We ran r2SCAN on the H-decorated bcc Mo Σ11(113)[11̄0] symmetric tilt GB (interstitial site, solute coverage 3.04 atoms/nm²) and found that its shortest H-Mo distance is 2.05 Å, its Bader charge of the H solute is -0.45 e and its expansion normal to the boundary, relative to the clean one is 0.01 Å.